Calculated properties

With r2SCAN, we obtain for a Zn atom (neighbours O at 1.96, 1.99, 2.13 and 2.22 Å; H at 1.86 Å; nearest metal Zn at 2.77 Å; 1.86 Å from the defect) at an O vacancy holding one H (charge 0; as H on metal; the missing O was bonded to 4 Zn; nearest metals Zn at 1.9 Å, Zn at 1.9 Å, Zn at 1.9 Å, Zn at 2.7 Å and Zn at 2.9 Å) in amorphous Ga-Zn oxide (Ga:Zn = 1:5) (remark: a learned potential made the glass; it may ionize in a larger cell; this form is never the stable one in HSE06) an integrated s spin density within the atom's PAW sphere of 0.007 electrons, a l = 1 projected spin population in the atom's PAW augmentation sphere of 0.008 electrons and a d-projected spin population within the atomic PAW sphere of 0.004 electrons.